- tetragonal Ti2NbGe2 (P4/mbm): r²SCAN mean Bader charge (Ti) 1.22 e, mean Bader charge (Nb) 0.36 e, mean Bader charge (Ge) -1.40 e
- orthorhombic Sc4BiSbN (Cmcm): r²SCAN resistivity times mean free path along worst axis 32.6 ×10⁻¹⁶ Ω m², spin polarisation of current 6 %